Computed values

DFT (PBEsol) predicts that CaMg₃ (10-11) (#194) (7.9 Å thick layer) has an electron work function of 3.46 eV.